Computed values

Ga₅Al₂ in P4/mbm
functional: r2SCAN meta-GGA
bare plasma frequency ωpl: 9.04 eV
r.m.s. Fermi speed: 12.4 ×10⁵ m/s
λ × ρ0: 8.01 ×10⁻¹⁶ Ω m²
smallest intraband plasma frequency: 8.94 eV
max. plasma freq.: 9.09 eV
ρ0λ along the best axis: 7.90 ×10⁻¹⁶ Ω m²